When a free-standing Hf0.5Zr0.5O2 slab (parent phase: monoclinic P21/c, orientation: (-101), cation layers: 7) (interleaved Hf and Zr atomic planes, adsorbate-free) is calculated with r²SCAN+rVV10 (remark: not checked against measurements), the average bond length of 2-fold coordinated surface O is 2.00 Å, the average net atomic charge (Bader) of surface oxygen with 2 cation neighbors is -1.29 e, the average bond length of 3-fold coordinated surface O is 2.10 Å and the average net atomic charge (Bader) of surface oxygen with 3 cation neighbors is -1.30 e.

We ran B3LYP-D4/C-PCM with no outer waters on [Ge(C6H5O7)(OH)2(H2O)]⁻(aq) (octahedral, singlet, ligand bound by 1 alcohol O and 2 carboxyl O, protonated at carboxyl O; ligand, in any protonation state: citrate) and found that its internuclear distance between the most positively charged H and the O bonded to it is 0.973 Å, its ZPE correction is 451.6 kJ/mol and its number of atoms coordinated to Ge is 6.